We ran r2SCAN+rVV10 on the etch step (*O)SiF3 + H2O(g) → *OH + SiF3(OH)(g) (H2O breaking the last Si-O back bond; once the site has reacted with 1 HF) on a-SiO2 with a surface fluorine concentration of 4.1 at./nm² (scission of the 1.61 Å bond at the Si with starting bonds Si-F 1.56, 1.57, 1.57 Å and Si-O 1.61 Å, in-plane cell area 1.45 nm²) (remark: one patch of a glass that a learned potential made; one site of one small amorphous model; the surface is metastable, as it has a lower form; charges from the smooth valence density) and found that its net Bader charge on the Si atom involved in the reaction at the transition state is 3.28 e and its net Bader charge on the H atom involved in the reaction at the transition state is 0.67 e.